DFT results

Calculations on V2O3(SO4)2 (P2_1/c) with r²SCAN yield a high-frequency dielectric constant ε_∞ of 3.35, a lowest optical phonon frequency of 62 cm⁻¹, a highest Γ-point phonon frequency including LO–TO splitting of 1256 cm⁻¹ and a polar coupling factor 1/ε(∞) − 1/ε(0) of 0.198.
Calculations on HoTiTaO6 (Pna2_1) with r²SCAN yield a high-frequency dielectric constant ε_∞ of 5.15, a lowest zone-centre optical mode frequency of 62 cm⁻¹, a highest Γ-point phonon frequency including LO–TO splitting of 860 cm⁻¹ and an average polar-mode frequency ⟨ω⟩ of 170 cm⁻¹.
With r²SCAN, we obtain for LiHgSbS3 (Cc) a high-frequency dielectric constant ε_∞ of 7.63.
With HSE06, we obtain for LuNbO4 (I4_1/amd) a high-frequency dielectric constant ε_∞ of 3.65, a lowest zone-centre optical mode frequency of 70 cm⁻¹ and a highest Γ-point phonon frequency including LO–TO splitting of 933 cm⁻¹.
Calculations on Pb2ThSe4 (I-42d) with r²SCAN yield a high-frequency dielectric constant ε_∞ of 12.58.
Calculations on Na2SO4 (I-4) with r²SCAN yield a high-frequency dielectric constant ε_∞ of 2.07, a lowest optical phonon frequency of 94 cm⁻¹, a highest Γ-point phonon frequency including LO–TO splitting of 1180 cm⁻¹ and a polar coupling factor 1/ε(∞) − 1/ε(0) of 0.333.
With r²SCAN, we obtain for Li6Zr4S11 (C2/m) a high-frequency dielectric constant ε_∞ of 7.20, a lowest zone-centre optical mode frequency of 51 cm⁻¹, a highest Γ-point phonon frequency including LO–TO splitting of 431 cm⁻¹ and an average polar-mode frequency ⟨ω⟩ of 97 cm⁻¹.
With r²SCAN, we obtain for CsTlF4 (Amm2) a high-frequency dielectric constant ε_∞ of 2.31, a lowest zone-centre optical mode frequency of 49 cm⁻¹ and a highest Γ-point phonon frequency including LO–TO splitting of 523 cm⁻¹.